First-principles data

Q: What does HISS give for SnPdRhHf (space group F-43m) (remark: without LO-TO splitting)?
A: The highest phonon wavenumber at q = 0 (without LO–TO splitting) is 158 cm^-1.

Q: What does PBEsol give for GaAlIn2TeSe3 (space group Cm)?
A: The vt (polycrystal) is 1.689 km/s and the θD from the mean sound velocity is 186.4 K.

Task: estimate the PBEsol result for Cs2OsO2Br4 (space group C2/m) (remark: doubtful: two programs disagree under PBEsol).
Answer: effective mass of electrons 1.40 m₀

Q: What does LDA give for SnSe (space group Fmm2) (remark: doubtful)?
A: The mean carrier speed at the Fermi energy is 5.304 10⁵ m/s.

Q: What does LDA give for SnIn2ZnO6 (space group R-3)?
A: The theoretical band gap Eg is 1.1 eV.

Q: What does HSE06 give for ZnAuTiMg (space group F-43m) (on the lattice of MgZrAuZn)?
A: The theoretical band gap Eg is 0.0 eV.

Q: What does HSE06 give for zinc blende SiGe (space group F-43m) (+4.5% shear strain between [001] and [110])?
A: The theoretical band gap Eg is 0.8 eV.
Experiment gives Si0.5Ge0.5 (alloy, amorphous) an optical gap of 1.45 eV (film, hydrogenated a-Si,Ge:H, about 50 at.% Ge, glow discharge, Tauc plot).

Q: What does MS0 give for Sn2SrTe3 (space group P-3m1)?
A: The theoretical direct band gap is 0.736 eV.

Task: estimate the PBEsol result for InLiTe2 (space group P-3m1) (at 6 GPa).
Answer: cell volume per atom 23 Å³ per atom

Q: What does rVV10 give for FeCoO3 (space group R3c) (on the lattice of TiFeO3)?
A: The maximum spin magnetic moment on a single atom is 3.520 μB.

Q: What does LDA give for As2OSeS (space group P1) (-0.8% biaxial strain in the (010) plane)?
A: The theoretical band gap Eg is 0.6 eV.

Task: estimate the PBEsol result for GaInCdTe4 (space group I-4).
Answer: theoretical density 5.866 g cm⁻³, mean nearest-neighbour (NN) spacing 2.687 Å, lattice parameter a 6.124 Å, cell length c 12.19 Å and average nearest-neighbor distance at the 4-coordinate Cd site 2.822 Å